First-principles data

amorphous phase of InGaZnO4 (3 K/ps quench), O atom (bonded to 2 In and 1 Zn; 3.11 Å from the defect) at interstitial H (charge -1; as a hydroxyl; nearest metals Ga at 2.4 Å, In at 2.5 Å, Zn at 2.6 Å, In at 2.6 Å and Ga at 3.5 Å) by r2SCAN (remark: not checked against measurements; a learned potential made the glass; metals trap two of the electrons, and in HSE06 such forms are almost never as stable as charge +1; includes a lasting rearrangement of the glass; without the cell's charged background, about 0.2 eV higher per unit of positive charge; with the core hole its sign may differ) → initial-state O 1s binding-energy shift (relative to its element's mean in the defect-free film) -0.47 eV, initial-state O 1s binding-energy shift (relative to the same atom without the defect) 0.00 eV